DFT results

- [Zn(C2H6O2)(H2O)4]²⁺ dissolved in water, octahedral, singlet, ligand bound by 2 alcohol OH, protonated at coordinated alcohol O ×2; ligand, in any protonation state: ethylene glycol: ωB97M-V/SMD//B3LYP-D4 with no outer waters Wiberg bond order from Zn to the ligand's alcohol OH 0.10, lowest Wiberg bond order from Zn to water 0.11, highest Wiberg bond order from Zn to water 0.12